Computed values

## monoclinic HfO<sub>2</sub>(001) hydroxylated to 7.6 bridged OH groups/nm², O atom (bonded to H and O; accepting an H bond from O, donating an H bond to O) of intact adsorbed H2O2, coverage 0.95 per nm²
r²SCAN on r²SCAN+rVV10 geometries results
remark: less sure, as electrons probably drifted into a level that the hole pulls down
Bader charge on core-ionised O, counting the hole's positive charge: -0.37 e
Bader electrons gained by the adsorbate upon core-hole creation (overestimates the charge transfer): 0.42